Computed values

crystal; symmetry; method; N(EF) [per eV per atom]
ScFeIn2; Cmcm, orthorhombic; r2SCAN meta-GGA; 0.54
Ca3Y4Te8; C2/m, monoclinic; r2SCAN+rVV10; 0.28